When the initial uptake of tetraisopropoxohafnium with no inhibitor on bare Cu(111) vs. a-TiO2 (4.1 OH/nm²) (10 Pa precursor partial pressure) is calculated with transition-state theory on r²SCAN+rVV10 (no better than guessing on published processes) (remark: this method missed its lab check on sticking probabilities; first steps on ideal surfaces, not a film's selectivity; one patch of a glass that a learned potential made; this approach missed its lab check on selectivity; uptake on Cu(111) may be too high; uptake on TiO2 may be too high), the log10 of the uptake rate ratio of Cu(111) to TiO2 at 150 °C is 0.0, the log10 of the uptake rate ratio of Cu(111) to TiO2 at 250 °C is 0.0 and the log10 of the uptake rate ratio of Cu(111) to TiO2 at 350 °C is -0.1.
We ran DD-RSH-CAM on Ti on the Hf site in HZO (HfZrO4) in P-1 (atomically ordered alloy) (remark: this charge state isn't settled) and found that its nearest-neighbor Ti-O distance (charge state -2) is 2.15 Å and its Ti displacement from the ideal lattice site, charge state -2 is 0.05 Å.
We ran r²SCAN+rVV10 on Ta(NtBu)(NMe2)3 adsorbed on bare Cu(111) (molecular adsorption, coverage 0.67 nm⁻²) and found that its shortest bond length between an Ta atom of the adsorbate and an Cu atom of the surface is 2.86 Å, its shortest bond length between an N atom of the adsorbate and an Cu atom of the surface is 2.04 Å, its maximum change in Ta–N bond length upon adsorption is 0.219 Å and its maximum change in C–N bond length upon adsorption is 0.022 Å.
We ran DD-PBE0 on O vacancy in amorphous In–Ga–Zn–O with a cation ratio In:Ga:Zn of 2:1:1 (remark: a learned potential made the glass; not checked against measurements; in r2SCAN it would probably ionise first at most sites; a larger cell would probably lower r2SCAN's barrier at most sites) and found that its σ_sites of the minimum single-hop vacancy hopping barrier, q = 0 is 0.71 eV.
When the band of the antisymmetric Hf-Cl stretch of Cl bonded to Hf (one mode per cell) at the reacting site before the step O-HfCl3* + NH3 → O-HfCl2(NH2)* + HCl (earlier: HfCl4 binds at O-H and loses Cl as HCl) on low-cristobalite SiO2(101) (single-silanol coverage: 4.9 nm⁻²) (supercell cross-section 1.6 nm²) is calculated with rev-vdW-DF2 (remark: such values missed their lab check in r2SCAN+rVV10; less sure, as it couples to atoms that were held), the vibrational frequency in the harmonic approximation is 348 cm⁻¹.
We ran ωB97M-V//ωB97X-D3(BJ) on gaseous c-C4H3F5 (name: 1,1,2,2,3-pentafluorocyclobutane) and found that its VIE is 11.78 eV and its adiabatic ionization energy is 10.44 eV.
When the reaction IrO(chd)* → Ir(chd)* + O* on Ir(211) (chd: 1,3-cyclohexadiene) is calculated with harmonic transition-state theory on RPBE//rev-vdW-DF2 (remark: the saddle has no imaginary mode on a rigid slab), the log10(k_f/s⁻¹) at 200 °C is 8.7, the log10(k_f/s⁻¹) at 300 °C is 9.4, the log10(k_f/s⁻¹) at 400 °C is 9.9 and the log10 k_b (s⁻¹ per site, unit coverages) at 300 °C is 0.1.
We ran r²SCAN ΔSCF on HSE06 geometries on an N atom (bonded to 1 Si at 1.90 Å and 3 Ga at 1.97 to 2.12 Å; 5.1 Å from the defect's centre; 0.6 Å into the Al0.25Ga0.75N from the interface at the N face (000-1) of Al0.25Ga0.75N) at an N vacancy (charge +1; 1.4 Å into the amorphous Si3N4 from the interface at the N face (000-1) of Al0.25Ga0.75N) in a stack of Al0.25Ga0.75N with Si3N4 films on its polar faces (remark: atoms' shifts narrowly missed their lab check; one small model of the interface; atoms move off their sites) and found that its N 1s BE shift vs. the same atom without the defect is 1.69 eV.
When a Hf atom (bonded to 7 O at 1.98 to 2.59 Å; 4.8 Å into the amorphous HfO2 from the interface at the Ga face (0001) of GaN) in a stack of HfO2 film on the GaN(0001) substrate is calculated with PBEsol ΔSCF on HSE06 geometries (remark: atoms' shifts narrowly missed their lab check; one small model of the interface; the frozen core made Hf's shifts 21% too large in test molecules), the Hf 4f binding energy shift relative to the average inside the amorphous HfO2 is 0.19 eV, the Hf 4f binding energy shift without final-state screening, measured from the average line inside the amorphous HfO2 is 0.22 eV and the final-state contribution to the Hf 4f core-level shift relative to the mean line inside the amorphous HfO2 is -0.03 eV.
We ran binary-encounter-Bethe (BEB) theory on Hartree-Fock orbitals with an ωB97M-V threshold on gaseous MnBr2 (name: manganese dibromide) (remark: not checked against measurements; its ionization threshold is unsure; Hartree-Fock's electronic state may differ from DFT's) and found that its total electron ionization (EI) cross-section maximum is 11.1 Å² and its peak position of the electron-impact ionization cross section is 63 eV.
We ran HSE06 on r²SCAN+rVV10 geometries on 2H-MoS2 (space group P63/mmc) doped with 2.3×10²¹ cm⁻³ niobium occupying 12.5% of the molybdenum sites (layered crystal in bulk form, neutral dopant superlattice, r2SCAN+rVV10 cell parameters of the undoped host, SOC excluded) (remark: not checked against measurements) and found that its root-mean-square matrix element for hole scattering by dopants, multiplied by the cell volume, at wavevector transfer 1.14 Å⁻¹ and 0.90 eV from the band edge is 66 eV Å³.
When the asymmetric 43.1° grain boundary (3 -15 5)/(13 -9 3) (Σ37) in bcc Mo is calculated with r2SCAN (remark: not checked against measurements), the grain-boundary energy γ_GB is 2.34 J/m².